Calculated properties

rutile-type RuO2 was studied in WC, where its wavenumber of the lowest-lying optical phonon at the Brillouin zone centre (negative if imaginary) equals 171.4 cm⁻¹.
MoCu3Zn2 [P4/mmm] was studied in PET-OMat-S (machine-learned potential), where its wavenumber of the lowest-lying optical phonon at the Brillouin zone centre (negative if imaginary) equals 80.78 cm⁻¹.